Q: What does DFT-r2SCAN give for CsRbPtF6 [P-31c]?
A: The effective mass of electrons is 17.00 m_e.

Task: estimate the r2SCAN+U result for InV2O6 [C2, No. 5].
Answer: effective mass of electrons 1.90 m_e

Task: estimate the DFT-r2SCAN result for Ta2O5 [Cmcm].
Answer: effective mass of electrons 1.10 m_e

Task: estimate the r2SCAN+rVV10 result for Cs2AgAuBr2Cl4 [I4/mmm, No. 139].
Answer: effective mass of electrons 0.44 m_e

Q: What does r2SCAN+rVV10 give for C11H18N4O2S2 [P-1, No. 2]?
A: The effective mass of electrons is 15.00 m_e.

Q: What does DFT-r2SCAN give for CsRb3Os2O8 [P-3m1, No. 164]?
A: The effective mass of electrons is 13.00 m_e.

Q: What does r2SCAN+rVV10 give for Fr2LiYBr6 [Fm-3m, No. 225]?
A: The effective mass of electrons is 1.70 m_e.

Q: What does r2SCAN+rVV10 give for CsAgCu2S2 [C2/m, No. 12]?
A: The effective mass of electrons is 0.50 m_e.

Q: What does r2SCAN+rVV10 give for Cs2CaThTe4 [P2/m, No. 10]?
A: The effective mass of electrons is 0.67 m_e.

Task: estimate the r2SCAN+rVV10 result for C14H12BrNO4 [C2, No. 5].
Answer: effective mass of electrons 13.00 m_e

Q: What does DFT-r2SCAN give for AgVS2 [P-6m2]?
A: The effective mass of electrons is 0.40 m_e.

Task: estimate the r2SCAN+rVV10 result for YInTeS [R3m].
Answer: effective mass of electrons 1.10 m_e

Q: What does DFT-r2SCAN give for RuAs3 [P-1]?
A: The effective mass of electrons is 0.47 m_e.

Task: estimate the r2SCAN+U result for In2TiO3 [Pnma].
Answer: effective mass of electrons 0.54 m_e

Q: What does r2SCAN+U give for KSrUCl6 [P-31c]?
A: The effective mass of electrons is 21.00 m_e.

Task: estimate the DFT-r2SCAN result for CuPO3 [R-3].
Answer: effective mass of electrons 0.97 m_e

Q: What does r2SCAN+rVV10 give for Cs2SeI6 [Fm-3m, No. 225]?
A: The effective mass of electrons is 0.25 m_e.

Task: estimate the r2SCAN+U result for Li2MgCrF6 [P1, No. 1].
Answer: effective mass of electrons 19.00 m_e

Task: estimate the r2SCAN+U result for copper cobaltite (CuCo2O4) [I4_1/amd, No. 141].
Answer: effective mass of electrons 4.30 m_e

Q: What does DFT-r2SCAN give for RaAl(BO3)F2 [P-62c]?
A: The effective mass of electrons is 0.42 m_e.

Task: estimate the r2SCAN+rVV10 result for AgC3O2N4H3 [P-1, No. 2].
Answer: effective mass of electrons 3.20 m_e

Task: estimate the r2SCAN+rVV10 result for NaNb2PS10 [C2/c, No. 15].
Answer: effective mass of electrons 11.00 m_e

Task: estimate the r2SCAN+rVV10 result for BaSn2Cl6 [C2/m].
Answer: effective mass of electrons 0.63 m_e

Task: estimate the r2SCAN+rVV10 result for K2USb2S6 [C2/m, No. 12].
Answer: effective mass of electrons 15.00 m_e

Task: estimate the r2SCAN+rVV10 result for LaCeO2I2 [P4mm, No. 99].
Answer: effective mass of electrons 2.80 m_e

Task: estimate the r2SCAN+rVV10 result for C14H12Ag2N8S2 [Aea2, No. 41].
Answer: effective mass of electrons 4.20 m_e

Task: estimate the r2SCAN+rVV10 result for C10H10BrO5P [P-1, No. 2].
Answer: effective mass of electrons 8.30 m_e

Q: What does r2SCAN+rVV10 give for K2CuAsBr6 [Fm-3m, No. 225]?
A: The effective mass of electrons is 0.26 m_e.

Task: estimate the DFT-r2SCAN result for Li2HfN2 [P-3m1, No. 164].
Answer: effective mass of electrons 0.74 m_e

Q: What does r2SCAN+rVV10 give for KNaSrBr4 [Imma]?
A: The effective mass of electrons is 0.41 m_e.

Q: What does r2SCAN+rVV10 give for BaLu2Se4 [Pnma]?
A: The effective mass of electrons is 0.44 m_e.

Task: estimate the r2SCAN+rVV10 result for RbNa2PmI6 [R3].
Answer: effective mass of electrons 9.70 m_e